First-principles data

Within HSE06 hybrid DFT, the (S_{O}–N_{i}) defect complex in monoclinic HfO2 (P2_1/c, #14) (remark: S_O–N_i(+8) may not be converged; S_O–N_i can rearrange into a lower defect; a level of S_O–N_i may be missing; shallow levels aren't counted) is found to have a highest thermodynamically stable charge state of 8 e.